Q: What does HSE06 on r2SCAN geometries give for an In atom (bonded to 6 O; to 5 O without the defect; 3.69 Å from the defect) at interstitial H (charge -1; as a hydroxyl; nearest metals Ga at 2.5 Å, In at 2.6 Å, In at 2.8 Å, In at 2.8 Å and In at 3.1 Å) in amorphous InGaZnO4 of low density (5.24 g/cm³) (remark: such values missed their lab check, which had only other elements; a learned potential made the glass; metals trap two of the electrons, and in HSE06 such forms are almost never as stable as charge +1)?
A: The QCC C_Q for In-115 is -209 MHz.

Q: What does r2SCAN+rVV10//rev-vdW-DF2 give for the reaction CCC(C)CCHC(C)O* → CCC(C)CCHCO* + C* on Ru(10-11) (remark: the same calculation in rev-vdW-DF2 missed its lab check)?
A: The activation barrier relative to the adsorbed reactant is 0.87 eV.

Task: estimate the r²SCAN result for an ordered alloy with Sn substituting for 1 of 8 Al atoms in aluminum nitride in P6_3mc (wurtzite structure, neutral Al7SnN8 cell of symmetry P3m1, in tension along [0001], other stresses relaxed) (remark: run without spin, though a magnetic state lies lower at the highest stress).
Answer: true tensile stress at 1% strain 3.02 GPa, true tensile stress at 2.5% strain 7.65 GPa, true tensile stress at 5% strain 15.2 GPa, true tensile stress at 7.5% strain 22.2 GPa, true tensile stress at 10% strain 27.8 GPa and true tensile stress at 11.2% strain 29.3 GPa

Task: estimate the PBEsol (partly with r2SCAN force constants) + T-matrix and Boltzmann transport result for a S atom occupying a C lattice site in 4H-silicon carbide (4H polytype, hexagonal (h) C site, charge +2, no free-carrier scattering, 1e20 defects/cm³, 300 K, relaxation-time approximation) (remark: the same calculation in r2SCAN missed its lab check on dopants that give free carriers; the defect's scattering is probably a little low).
Answer: ν at 50% cumulative κ_L 3.7 THz and phonon mean free path ℓ at which the normalised accumulated κ is 50% 1000 nm